Computed values

At the transition-state theory with Eckart tunneling on ωB97M-V//ωB97X-D3(BJ) level, the gas-phase reaction HfCl4 + SiF(OH)(OSiH3)2 → Hf(OSiF(OSiH3)2)Cl3 + HCl (second reactant: a molecular model of a silanol beside a fluoride; surface modeled: silica) (remark: not checked against measurements; another of the model's groups binds in the highest saddle, which may lie too low; overstated, as the saddle lies below the reactants) shows a log10 k at 100 °C (high-pressure limit, k in cm³ molecule⁻¹ s⁻¹) of -15.2, a log10 k at 200 °C (high-pressure limit, k in cm³ molecule⁻¹ s⁻¹) of -15.5, a log10 k at 300 °C (high-pressure limit, k in cm³ molecule⁻¹ s⁻¹) of -15.7 and a log10 k at 400 °C (high-pressure limit, k in cm³ molecule⁻¹ s⁻¹) of -15.7.
According to transition-state theory with Eckart tunneling on PW6B95-D3(BJ)//ωB97X-D3(BJ), the gas-phase reaction Hf(CH3)2Cp2 + Si(OH)(OSiH3)3 → Hf(OSi(OSiH3)3)(CH3)2Cp + CpH (second reactant: a molecular model of a lone silanol; surface modeled: silica) (remark: not checked against measurements; part of the path wasn't followed, so the barrier may be higher) has a log10 k at 100 °C (high-pressure limit, k in cm³ molecule⁻¹ s⁻¹) of -25.5, a log10 k at 200 °C (high-pressure limit, k in cm³ molecule⁻¹ s⁻¹) of -23.9, a log10 k at 300 °C (high-pressure limit, k in cm³ molecule⁻¹ s⁻¹) of -22.8 and a log10 k at 400 °C (high-pressure limit, k in cm³ molecule⁻¹ s⁻¹) of -22.0.
According to transition-state theory with Eckart tunneling on PBE0-D3(BJ)//ωB97X-D3(BJ), the gas-phase oxidative addition RhCl3 + HCl → RhHCl4 (remark: the same calculation in ωB97M-V missed its lab check on rates; a ground state's spin is unsure; needs a change of spin, so may be far slower; may be far slower at low pressure; a path in another spin may be far faster) has a log10(k$_∞$/cm³ molecule⁻¹ s⁻¹) at 100 °C on the triplet surface of -23.7, a log10(k$_∞$/cm³ molecule⁻¹ s⁻¹) at 200 °C on the triplet surface of -21.3, a log10(k$_∞$/cm³ molecule⁻¹ s⁻¹) at 300 °C on the triplet surface of -19.6 and a log10(k$_∞$/cm³ molecule⁻¹ s⁻¹) at 400 °C on the triplet surface of -18.4.
At the transition-state theory with Eckart tunneling on PBE0-D3(BJ)//ωB97X-D3(BJ) level, the gas-phase abstraction Rh(C2H4)2(acac) + CH3 → Rh(CH3C(O)CHC(CH2)O)(C2H4)2 + CH4 (acac: acetylacetonate) (remark: not checked against measurements) shows a log10 k at 100 °C (high-pressure limit, k in cm³ molecule⁻¹ s⁻¹) of -15.4, a log10 k at 200 °C (high-pressure limit, k in cm³ molecule⁻¹ s⁻¹) of -14.9, a log10 k at 300 °C (high-pressure limit, k in cm³ molecule⁻¹ s⁻¹) of -14.5 and a log10 k at 400 °C (high-pressure limit, k in cm³ molecule⁻¹ s⁻¹) of -14.2.
At the transition-state theory with Eckart tunneling on ωB97M-V//ωB97X-D3(BJ) level, the gas-phase reaction Si(OCH3)3(CH2CH2CH3) + Si(OH)3(Si(OH)3) → Si(OCH3)2(Si(OH)3)(CH2CH2CH3) + Si(OH)3(OCH3) (second reactant: a molecular model of an oxygen vacancy, which is an Si-Si bond; surface modeled: silica) (remark: not checked against measurements) shows a log10 k at 100 °C (high-pressure limit, k in cm³ molecule⁻¹ s⁻¹) of -35.6, a log10 k at 200 °C (high-pressure limit, k in cm³ molecule⁻¹ s⁻¹) of -32.1, a log10 k at 300 °C (high-pressure limit, k in cm³ molecule⁻¹ s⁻¹) of -29.7 and a log10 k at 400 °C (high-pressure limit, k in cm³ molecule⁻¹ s⁻¹) of -28.0.
At the transition-state theory with Eckart tunneling on ωB97M-V//ωB97X-D3(BJ) level, the gas-phase silylation SiH(N(CH3)2)3 + SiH4 → CH3N(CH3)SiH(SiH3)N(CH3)CH3 + HN(CH3)2 (remark: not checked against measurements) shows a log10 k at 100 °C (high-pressure limit, k in cm³ molecule⁻¹ s⁻¹) of -39.8, a log10 k at 200 °C (high-pressure limit, k in cm³ molecule⁻¹ s⁻¹) of -34.2, a log10 k at 300 °C (high-pressure limit, k in cm³ molecule⁻¹ s⁻¹) of -30.5 and a log10 k at 400 °C (high-pressure limit, k in cm³ molecule⁻¹ s⁻¹) of -27.9.
According to transition-state theory with Eckart tunneling on PW6B95-D3(BJ)//ωB97X-D3(BJ), the gas-phase reaction Al(CH3CH(CH3)O)(CH3)2 + cyclo[NHSiH2NHSiH2] → Al(cyclo[NSiH2NHSiH2])(CH3)2 + CH3CH(CH3)OH (second reactant: a molecular model of a silazane ring of two Si; surface modeled: silicon nitride) (remark: not checked against measurements; a structure keeps a stray imaginary mode; overstated, as the saddle lies below the reactants) has a log10 k at 100 °C (high-pressure limit, k in cm³ molecule⁻¹ s⁻¹) of -13.0, a log10 k at 200 °C (high-pressure limit, k in cm³ molecule⁻¹ s⁻¹) of -12.9, a log10 k at 300 °C (high-pressure limit, k in cm³ molecule⁻¹ s⁻¹) of -13.3 and a log10 k at 400 °C (high-pressure limit, k in cm³ molecule⁻¹ s⁻¹) of -13.6.
At the transition-state theory with Eckart tunneling on ωB97M-V//ωB97X-D3(BJ) level, the gas-phase conversion of ZrCl$_4$ to Zr(SiH$_3$)Cl$_3$ via silylation by SiH$_4$ with release of HCl (remark: not checked against measurements) shows a log10 k at 100 °C (high-pressure limit, k in cm³ molecule⁻¹ s⁻¹) of -40.6, a log10 k at 200 °C (high-pressure limit, k in cm³ molecule⁻¹ s⁻¹) of -34.5, a log10 k at 300 °C (high-pressure limit, k in cm³ molecule⁻¹ s⁻¹) of -30.5 and a log10 k at 400 °C (high-pressure limit, k in cm³ molecule⁻¹ s⁻¹) of -27.7.